First-principles data

We ran RPBE on r2SCAN geometries on dissolved Li in RhSi (Pnma) (rich limits set by the pure elements or spontaneous vacancies, ignoring other compounds) (remark: not checked against measurements) and found that its activation energy for interstitial diffusion at equilibrium under Rh-rich conditions, referenced to the most stable site is 2.18 eV and its activation energy for interstitial diffusion at equilibrium under Si-rich conditions, referenced to the most stable site is 2.14 eV.

We ran RPBE on r2SCAN geometries on Mg dissolved in ZrSi2 (#63) (Δμ_i ≤ 0 and vacancy E_f ≥ 0 as the only bounds on the rich limits, no limits from other compounds) (remark: not checked against measurements) and found that its activation energy for interstitial diffusion at equilibrium under Zr-rich conditions, referenced to the most stable site is 4.62 eV and its activation energy for interstitial diffusion at equilibrium under Si-rich conditions, referenced to the most stable site is 3.79 eV.

When In dissolved in CoSi2 (#225) (Δμ_i ≤ 0 and vacancy E_f ≥ 0 as the only bounds on the rich limits, no limits from other compounds) is calculated with PBEsol on r2SCAN geometries (remark: not checked against measurements), the activation energy for interstitial diffusion at equilibrium under Co-rich conditions, referenced to the most stable site is 4.37 eV and the activation energy for interstitial diffusion at equilibrium under Si-rich conditions, referenced to the most stable site is 3.50 eV.

When Ga dissolved in MoN (#62) (Δμ_i ≤ 0 and vacancy E_f ≥ 0 as the only bounds on the rich limits, no limits from other compounds) is calculated with optB86b-vdW on r2SCAN geometries (remark: not checked against measurements; the perfect host can distort, which makes this less sure; this route is in doubt), the activation energy for interstitial diffusion at equilibrium under Mo-rich conditions, referenced to the most stable site is 7.34 eV and the activation energy for interstitial diffusion at equilibrium under N-rich conditions, referenced to the most stable site is 8.42 eV.

We ran optB86b-vdW on r2SCAN geometries on Re dissolved in TiC (#225) (Δμ_i ≤ 0 and vacancy E_f ≥ 0 as the only bounds on the rich limits, no limits from other compounds) (remark: not checked against measurements) and found that its activation energy for interstitial diffusion at equilibrium under Ti-rich conditions, referenced to the most stable site is 9.35 eV and its activation energy for interstitial diffusion at equilibrium under C-rich conditions, referenced to the most stable site is 10.21 eV.

We ran RPBE on r2SCAN geometries on Re dissolved in TiSi2 (#63) (Δμ_i ≤ 0 and vacancy E_f ≥ 0 as the only bounds on the rich limits, no limits from other compounds) (remark: not checked against measurements) and found that its activation energy for interstitial diffusion at equilibrium under Ti-rich conditions, referenced to the most stable site is 4.93 eV and its activation energy for interstitial diffusion at equilibrium under Si-rich conditions, referenced to the most stable site is 4.72 eV.

When Ru dissolved in TiSi (#62) (Δμ_i ≤ 0 and vacancy E_f ≥ 0 as the only bounds on the rich limits, no limits from other compounds) is calculated with optB86b-vdW on r2SCAN geometries (remark: not checked against measurements), the activation energy for interstitial diffusion at equilibrium under Ti-rich conditions, referenced to the most stable site is 4.49 eV and the activation energy for interstitial diffusion at equilibrium under Si-rich conditions, referenced to the most stable site is 4.54 eV.